Calculated properties

| Compound | Space group | System | Theory | Remark | Result |
|---|---|---|---|---|---|
| CaRh3O4 | Pm-3n | B substituting for O, 1 in 16 | hybrid DFT (HSE06) | - | substitution energy 3.79 eV |
| Ga3CuBa | I4mm | - | HSE12s | - | density of states within about 0.4 eV of the Fermi level 0.370 states/eV per atom |
| Pt5Rh | P4/mmm | - | DFT (PBEsol) | - | elastic constant C33 377.9 GPa; elastic constant C44 93.96 GPa; Poisson's ratio (Hill average) 0.366; longitudinal speed of sound in a polycrystal 4.473 km/s; transverse speed of sound in a polycrystal 2.056 km/s; elastic Debye temperature 281.0 K |
| Cu4PtNiCo | C2/c | - | MACE-MPA-0 (machine-learned potential) | - | formation energy 0.01 eV/atom |
| Ta2NbGa2 | P4/mbm | - | DFT (r2SCAN) | - | density of states within about 0.4 eV of the Fermi level 0.343 states/eV per atom |
| Pt2Y7Se2 | Imm2 | (010) surface plane, thickness t = 22.6 Å | DFT (r2SCAN) | - | density of states within about 0.2 eV of the Fermi level 0.849 states/eV per atom |
| MoZrO4 | Cmmm | - | hybrid DFT (HSE06) | doubtful | calculated band gap 0.22 eV |
| GaN | P4_2/mnm | aluminum dopant on a gallium site, on 1 of 16 sublattice sites | hybrid DFT (HSE06) | - | lattice constant a 5.457 Å; lattice constant c 3.177 Å; mean distance from the doped site to its 4 nearest neighbours 1.895 Å; change in volume per atom -0.593 % |
| InAuAg2 | P3m1 | (11-20) surface plane, thickness t = 9.0 Å | PET-OMAD-S (machine-learned potential) | - | surface energy 0.73 J/m2 |
| Co2HfSi2 | I4/mmm | Nb substituting for Si, 1 in 10 | DFT (r2SCAN) | - | density of states within about 0.4 eV of the Fermi level 0.557 states/eV per atom |
| 2H-CuYO2 | - | (11-20) surface plane, thickness t = 7.0 Å | DFT (r2SCAN) | - | surface energy 1.09 J/m2 |
| Ca2H3Br | P-3m1 | (10-10) surface plane, thickness t = 10.0 Å | DFT (PBEsol) | - | calculated band gap 1.72 eV |